First-principles data

Boltzmann equation in r²SCAN+U gives Ta$_2$Ni$_4$O$_9$ (space group P$\bar{3}$c1, #165) (remark: without scattering by spins) a κ$_L$,max/κ$_L$,min at 300 K from the r²SCAN+U phonon BTE of 1.00, a smallest principal value of the lattice thermal conductivity tensor at 300 K from the Boltzmann transport equation with r²SCAN+U of 8.18 W/(m K), a r2SCAN+U BTE lattice thermal conductivity κ$_{lat}$ at 300 K, averaged over x, y and z of 8.19 W/(m K) and an average lattice thermal conductivity at 300 K for a grain size of 20 nm (r2SCAN+U) of 2.5 W/(m K).